Relaxed structures from a DFT study of the aqueous cleavage of the Ge-O bond of Ge(OH)3-OSiH3 (a cluster model of SiGe's oxide) by HF2⁻; 2 further explicit waters

They can include metastable forms and fragments. Learned potentials proposed many of the starting structures.

The reactants' complex (2 F, 1 Ge, 11 H, 6 O and 1 Si atoms, charge -1, singlet), relaxed in B3LYP-D4 in a continuum of water:
21
pbc="F F F"
O 0.781 -0.466 1.39
Ge 0.257 -0.955 -0.233
O -1.495 -0.883 -0.457
O 1.156 -0.143 -1.521
O 0.669 -2.668 -0.367
Si 1.391 -3.812 0.577
F -0.528 3.158 0.264
F 1.006 2.194 1.682
O 0.139 2.271 -2.155
O -2.592 1.48 0.24
H 0.865 0.512 1.493
H -1.887 -0.004 -0.193
H 0.763 0.74 -1.769
H 1.377 -5.08 -0.188
H 2.792 -3.43 0.884
H 0.651 -3.99 1.851
H 0.299 2.657 1.026
H -0.137 2.653 -1.286
H -0.681 2.186 -2.666
H -1.863 2.145 0.293
H -2.96 1.435 1.135

The products' complex (2 F, 1 Ge, 11 H, 6 O and 1 Si atoms, charge -1, singlet), relaxed in B3LYP-D4 in a continuum of water:
21
pbc="F F F"
O -0.167 2.049 0.216
Ge -1.575 1.048 0.782
O -3.239 1.731 0.787
O -1.246 -0.619 1.323
O 1.932 0.588 -0.592
Si 2.663 -0.352 0.56
F -1.818 0.526 -1.015
F -1.356 1.673 2.506
O 0.169 -0.677 -2.4
O -0.693 -2.577 -0.58
H 0.159 2.589 0.955
H -3.655 1.569 -0.074
H -1.12 -1.263 0.585
H 1.981 -1.663 0.699
H 2.655 0.337 1.875
H 4.057 -0.58 0.112
H 1.159 1.151 -0.305
H -0.594 -0.172 -2.041
H 0.926 -0.292 -1.91
H -0.299 -2.014 -1.29
H 0.06 -3.05 -0.194

An intermediate (2 F, 1 Ge, 11 H, 6 O and 1 Si atoms, charge -1, singlet), relaxed in B3LYP-D4 in a continuum of water:
21
pbc="F F F"
O -1.683 2.333 0.549
Ge -0.553 1.064 -0.046
O -0.954 0.029 -1.485
O -1.342 -0.146 1.141
O 1.071 0.83 0.696
Si 2.53 1.49 0.309
F 0.196 2.333 -1.238
F -3.657 -0.715 0.9
O 0.09 -2.492 1.304
O 0.267 -2.421 -1.424
H -1.523 3.158 0.064
H -0.666 0.483 -2.293
H -0.812 -0.974 1.243
H 3.517 0.886 1.24
H 2.942 1.171 -1.081
H 2.549 2.962 0.497
H -2.655 -0.47 0.992
H 0.975 -2.336 1.669
H 0.224 -2.56 0.325
H -0.207 -1.556 -1.507
H -0.309 -3.069 -1.856
